{"compound": "Fe2Sb3", "space_group": "No. 167", "system": "+1.5% biaxial strain in (0001), no Poisson relaxation", "method": "PBEsol", "electronic density of states near the Fermi level (within about 0.2 eV) [states/eV per atom]": 0.768, "electron spin polarization in an energy window around E_F [%]": -26.31, "largest local magnetic moment (spin contribution) [μ_B]": 0.606, "magnetocrystalline anisotropy energy (MAE, easy axis positive) [meV/atom]": 0.036, "K_u [MJ/m³]": 0.297, "element-resolved orbital moment for the most magnetic element [μ_B]": 0.034}
{"compound": "Cu3Co5", "space_group": "No. 25", "method": "PET-OMat-S (machine-learned potential)", "remark": "without LO-TO splitting", "highest optical phonon frequency at Γ [cm-1]": 280}
{"compound": "NbAs", "space_group": "I41md", "system": "+1.12% shear strain between [001] and [110]", "method": "r2SCAN", "E(ε) − E(0) [meV/atom]": 0.561, "τ_shear [GPa]": 0.911}
{"compound": "NiPt2Rh3Fe2", "space_group": "No. 38", "method": "PBEsol", "mass density [g/cm3]": 13.87, "average nearest-neighbor distance [angstrom]": 2.556, "lattice constant a [angstrom]": 2.669, "lattice parameter b [angstrom]": 5.328, "lattice constant c [angstrom]": 14.64, "average distance from the Rh site to its 13 nearest neighbors [angstrom]": 2.707}
{"compound": "YInN2", "space_group": "C2/m", "method": "r2SCAN", "atomic volume [Å³ per atom]": 14}
{"compound": "Sn3AlY12", "space_group": "No. 123", "method": "BEEF-vdW", "heat of formation [eV atom⁻¹]": -0.3}
{"compound": "VRb2FrTe4", "space_group": "No. 121", "method": "SOGGA11", "electron band mass [m₀]": 1.47}
{"compound": "Rb2CdZnF6", "space_group": "Fm-3m", "method": "PBEsol", "heat of formation [eV atom⁻¹]": -2.5}
{"compound": "ReMo2WS8", "system": "ultrathin sheet, uniaxially strained by -2% along a shortest lattice vector", "method": "PBEsol", "electronic density of states near the Fermi level (within about 0.2 eV) [states/eV per atom]": 0.554, "E(ε) − E(0) [meV/atom]": 2.876, "uniaxial stress (tension positive) [N/m]": -1.565}
{"compound": "GaIrLaSi", "space_group": "No. 63", "method": "MACE-MPA-0 (machine-learned potential)", "G_Hill [GPa]": 25.29, "Young's modulus (Voigt–Reuss–Hill average) [GPa]": 69.05, "Poisson's ratio (Voigt–Reuss–Hill average)": 0.365, "longitudinal sound speed in the polycrystalline material [km/s]": 3.719, "polycrystalline transverse sound velocity [km/s]": 1.714, "Debye temperature derived from elastic moduli [K]": 209.4}
{"compound": "CoV3TiZr", "space_group": "No. 160", "method": "r2SCAN+rVV10", "atomic volume [Å³ per atom]": 15}
{"compound": "VNiCoGa", "space_group": "F-43m", "system": "on the lattice of VIrCoGa", "method": "r2SCAN", "average nearest-neighbor distance [angstrom]": 2.570, "average distance from the Ni site to its 8 nearest neighbors [angstrom]": 2.570}
{"compound": "SnAg2SbTe4", "space_group": "No. 10", "method": "PET-OMat-S (machine-learned potential)", "heat of formation [eV atom⁻¹]": -0.1}
{"compound": "Tl4CdHgSi2Te8", "space_group": "P-42m", "method": "r2SCAN", "heat of formation [eV atom⁻¹]": -0.3}
{"compound": "SnCrO2", "space_group": "No. 194", "system": "↑↑ spin arrangement", "method": "HSE06", "calculated bandgap energy [eV]": 0.0}
{"compound": "InCaNaF6", "space_group": "No. 143", "method": "HSE06", "calculated direct band gap [eV]": 6.855}